Simulation summary

* orthorhombic intermetallic HfZrIr₂ (space group Cmcm): DFT (r2SCAN) average volume per atom 18 Å^3/atom
* cubic intermetallic PdPtCuZn (space group F4̄3m): DFT (r2SCAN) average volume per atom 14 Å^3/atom
* Bi3Sb2 (space group Cm): r2SCAN+rVV10 average volume per atom 34 Å^3/atom
* orthorhombic intermetallic LaPtZn (space group Pnma): DFT (r2SCAN) average volume per atom 21 Å^3/atom